Computed values

crystal & symmetry & case & functional & remark & result \\
\hline
C$_{6}$H$_{6}$CaCl$_{2}$N$_{2}$O & Pc, no. 7 & - & r2SCAN and r2SCAN+rVV10 & - & refractive index n for polarisation along θ = 65° from z, φ = 0° from x 1.502; refractive index for light polarized along the b axis 1.663; refractive index n for polarisation along θ = 25° from z, φ = 180° from x 1.709 \\
Cu3N & Pm-3m & - & HSE06 + SOC & - & number density of carriers of each sign without doping at 600 K 2.6e+16 cm^-3; number density of carriers of each sign without doping at 900 K 7.1e+17 cm^-3 \\
SnGeP$_{2}$O$_{8}$ & C2/m, no. 12 & n-type conduction & r2SCAN + SOC & - & highest power factor normalised by the relaxation time at 300 K 21 ×10¹⁰ W/(m K² s); highest power factor normalised by the relaxation time at 600 K 39 ×10¹⁰ W/(m K² s); highest power factor normalised by the relaxation time at 900 K 45 ×10¹⁰ W/(m K² s) \\
NiF$_{3}$ & R$\bar{3}$, no. 148 & - & r2SCAN+U & - & phonon cutoff frequency 671 cm-1; maximum longitudinal phonon frequency at the Gamma point 671 cm-1; mean vibrational frequency 336 cm-1; T$_{D}$ derived from the average phonon frequency 644 K; widest phononic band gap 93 cm-1; zero-point energy 62.4 meV per atom \\
GaInZnTeSe$_{3}$ & P1, no. 1 & positive charge carriers (holes) & r2SCAN + SOC & - & maximum power factor divided by relaxation time at 300 K with a Seebeck coefficient magnitude of at least 100 μV/K 5.8 ×10¹⁰ W/(m K² s) \\
ScInO3 & R-3 & - & r²SCAN & - & root-mean-square displacement of scandium along the c axis at 298 K 0.067 Å; rms displacement of Sc perpendicular to c at 298 K 0.063 Å; root-mean-square displacement of indium along the c axis at 298 K 0.066 Å; rms displacement of In perpendicular to c at 298 K 0.061 Å; root-mean-square displacement of oxygen along the c axis at 298 K 0.078 Å; rms displacement of O perpendicular to c at 298 K 0.072 Å \\
ordered Sb$_{2}$Se$_{2.25}$S$_{0.75}$ & P$\bar{1}$, no. 2 & - & r2SCAN + SOC & The undoped crystal's own electrons and holes change the coefficient by 10 μV/K or more up to 10¹⁸ per cm³ at 900 K, and the second set's often at heavier doping and lower temperature too. Those values hang on the gap, and on giving electrons and holes the same relaxation time. r2SCAN usually makes a gap too narrow. In the DFT code and without spin-orbit coupling, HSE06 gives these bands a gap of 1.48 eV & intrinsic thermopower at 600 K with a scattering rate proportional to the density of states -826 μV/K; intrinsic thermopower at 900 K with a scattering rate proportional to the density of states -576 μV/K \\
SnCuAsS$_{4}$ & Imma, no. 74 & n-type conduction & r2SCAN + SOC & The undoped crystal's own electrons and holes change the coefficient by 10 μV/K or more up to 10¹⁹ per cm³ at 600 K and up to 10²⁰ at 900 K, and the second set's often at heavier doping and lower temperature too. Those values hang on the gap, and on giving electrons and holes the same relaxation time. r2SCAN usually makes a gap too narrow. HSE06 gives these bands a gap of 0.66 eV & S (600 K, doping 1e+18 cm⁻³) -121 μV/K; S (600 K, doping 1e+19 cm⁻³) -248 μV/K; S (600 K, doping 1e+20 cm⁻³) -179 μV/K; S (600 K, doping 1e+21 cm⁻³) -44 μV/K \\